r²SCAN gives Si substituting for Ga in Au9Ga2Bi (P6/mmm) (1 in 6) an a-axis lattice constant of 8.816 Å, a lattice parameter c of 3.308 Å, a mean dopant-site bond length (CN = 9) of 2.702 Å and a relative variation of the volume per atom of -0.263 %.

PBEsol predicts that a (11-20)-oriented film of HfAgZn (slab thickness of about 9 Å) has an a-axis lattice constant of 2.881 Å, a b lattice parameter of 7.829 Å, a mean distance to the closest neighbouring atom of 2.708 Å and a vertical height h between the lowest and highest atoms of 7.020 Å.

r²SCAN gives Sn substituting for Bi in In2AsBi (P-4m2) (1 in 8) an a-axis lattice constant of 4.525 Å, a lattice parameter c of 6.460 Å, a mean dopant-site bond length (CN = 4) of 2.776 Å and a relative variation of the volume per atom of -0.595 %.

HSE06 gives ZrSi2C3 (Cm, No. 8) an a-axis lattice constant of 3.205 Å, a b lattice parameter of 9.909 Å, a lattice parameter c of 4.553 Å, a ρ of 4.213 g cm⁻³, a mean distance to the closest neighbouring atom of 1.926 Å and a mean bond length at the Zr site for 4-fold coordination of 2.181 Å.

r²SCAN gives a Ca_Y center in YNbNi2Sn2 (R3m, No. 160) (1 in every 4 substituted) an a-axis lattice constant of 4.309 Å, a lattice parameter c of 21.93 Å, a mean dopant-site bond length (CN = 10) of 3.012 Å and a relative variation of the volume per atom of 0.576 %.

r²SCAN gives Ti3Pt (Pm-3n) an a-axis lattice constant of 5.025 Å. In the lab, Ti3Pt (Pm-3n) shows a = 5.032 Å (A15).

r²SCAN predicts that P substituting for S in Pd2InS3 (P-3m1) (1 in 18) has an a-axis lattice constant of 7.177 Å, a lattice parameter c of 5.104 Å, a mean dopant-site bond length (CN = 4) of 2.454 Å and a relative variation of the volume per atom of -0.173 %.

r2SCAN+D3(BJ) predicts that Hf9Zr6PSe20Te9 (P31m, No. 157) has an a-axis lattice constant of 6.602 Å and a lattice parameter c of 32.01 Å.

r²SCAN gives Ca2MgCu4Ga3 (C222, No. 21) an a-axis lattice constant of 5.892 Å, a b lattice parameter of 17.71 Å and a lattice parameter c of 10.39 Å.

r2SCAN+D3(BJ) gives a Sn_Te center (site 1 of 3) in 1T'-tantalum ditelluride (C2/m, No. 12) (Sn doping level: 8.33%) an a-axis lattice constant of 14.67 Å, a b lattice parameter of 3.636 Å, a lattice parameter c of 9.366 Å, a mean dopant-site bond length (CN = 3) of 2.881 Å and a relative variation of the volume per atom of -2.179 %.

r²SCAN predicts that Cu substituting for V in B2 VRu (Pm-3m) (1 in 16) has an a-axis lattice constant of 2.983 Å, a mean dopant-site bond length (CN = 8) of 2.627 Å and a relative variation of the volume per atom of -0.332 %.

r²SCAN gives a Ca_Zr center (8-fold site) in Zr3GeO8 (I-42m, No. 121) (1 in every 6 substituted) an a-axis lattice constant of 5.072 Å, a lattice parameter c of 10.62 Å, a mean dopant-site bond length (CN = 8) of 2.377 Å and a relative variation of the volume per atom of 3.501 %.